DFT results

DFT (r2SCAN) gives TiNiRhGe in I$\bar{4}$m2 a reflectance (450 nm) of 51 %, a reflectance (550 nm) of 55 %, a reflectance (633 nm) of 54 % and a reflectance (650 nm) of 54 %.
DFT (r2SCAN) predicts that CuAlSi in F$\bar{4}$3m has a reflectance (450 nm) of 65 %, a reflectance (550 nm) of 47 %, a reflectance (633 nm) of 48 % and a reflectance (650 nm) of 47 %.